Calculated properties

Within DFT-r2SCAN, MgZnSiP3 (Cc, no. 9) is found to have a net magnetic moment μ of 0.00 μB/atom.
Within r²SCAN+rVV10, Zn4InGaO7 (P63/mmc, no. 194) is found to have a mean atomic volume of 11.7 Å^3/atom.
CuGaSi2As4 (I-4, no. 82) was studied in DFT-HSE06, where its formation enthalpy equals -0.21 eV atom⁻¹.
Sr2RhH5 (I4mm) was studied in r²SCAN+rVV10, where its net magnetic moment μ equals 0.00 μB/atom.
Within an independent-particle absorption spectrum (r²SCAN+rVV10, shifted to HSE06's gap), beta-lead monoxide (Pbcm, no. 57) (gap: HSE06, wavelength: 589, thickness: 500) is found to have a calculated blueshift of the optical absorption onset from the electronic band gap of 0.30 eV and a polarization-dependent absorption edge shift of 0.19 eV.
Within r²SCAN+rVV10, Na2CuGaP2 (Pmmn, no. 59) is found to have a mass density of 3.46 g/cm3, a signed distance to the hull of all other phases (positive above) of 10 meV per atom and a cohesive energy per atom of 3.22 eV atom⁻¹.
Within r²SCAN+rVV10 with independent particles and HSE06's gap, where absorption reaches 1 per μm, Hg3SnF6 (R-3, no. 148) (remark: by direct transitions alone, 0.47 eV above the indirect gap) is found to have an E(α = 1 μm⁻¹) of 3.30 eV.
NaLuTe2 (R-3m, no. 166) was studied in r²SCAN+rVV10, where its εs equals 13.3.
sodium lanthanum sulfide (NaLaS2) (I41/amd, no. 141) was studied in DFT-r2SCAN, where its r²SCAN fraction of the positive part of CTE(300 K) compensated by modes with γi < 0 equals 1 %.
Within DD-r²SCANH with spin-orbit coupling, YSI (Pmmn, no. 59) is found to have a minimum direct energy gap less the fundamental gap with the dielectric-dependent hybrid DD-r²SCANH of 0.00 eV.
Na4ZnUO6 (P3112, no. 151) was studied in DFT-r2SCAN, where its calculated Eg^dir equals 2.33 eV.
Within DFT-r2SCAN, BaLaNb2O6 (Fm-3m, no. 225) is found to have a net magnetic moment μ of 0.00 μB/atom.